Computed values

With HSE06, we obtain for CsCa2V3O10 (P4/mmm, no. 123) a calculated VBM–CBM gap of 1.3 eV. With r2SCAN+rVV10, we obtain for InGaS2 (P-1, no. 2) (remark: without LO-TO splitting) an ω_max(Γ) of 340 cm-1. With HSE06, we obtain for Al5AsO9 (P-3, no. 147) a calculated VBM–CBM gap of 5.2 eV. Calculations on CaLa2Si2Te2 (P-3m1, no. 164) with r2SCAN yield a mass density of 5.28 g cm⁻³, an energy relative to competing phases of 24 meV atom⁻¹, an atomization energy per atom of 4.79 eV/atom and an electronic density of states at the Fermi level N(E_F) of 0.28 per eV per atom. Calculations on CuInBr4 (P-42c, no. 112) with r2SCAN+rVV10 yield a calculated Kane energy at the minimum direct band gap of 0.48 eV. With the Bethe-Salpeter equation (on r2SCAN's bands), we obtain for CsPtBr3 (C2/m, no. 12) a S_1 exciton binding energy (BSE) of 1.476 eV, an energy offset ΔE of the lowest optically bright exciton from the lowest singlet state of 1394 meV and an exciton singlet–triplet splitting of 505.2 meV. With r2SCAN, we obtain for tungsten dioxydifluoride (Fmm2, no. 42) a cell volume per atom of 13 Å³ per atom. With r2SCAN, we obtain for CaRhPdGe2 (I-4m2) an avg. imaginary dielectric constant from band-to-band transitions (800–2500 nm) of 31.7, a ⟨σ_abs⟩/V over the 700–1350 nm band for a small sphere in H₂O of 6.5 μm² per μm³ and a ⟨σ_abs⟩/V over the 400–700 nm band for a small sphere in H₂O of 23.0 μm² per μm³.